## MgZnGe2As4 (Pc)
rev-vdW-DF2 results
remark: doubtful: it includes the strain energy of another functional's geometry
mixing energy relative to ZnGeAs2 and MgGeAs2 in the Pna21 structure: 6.500 meV atom⁻¹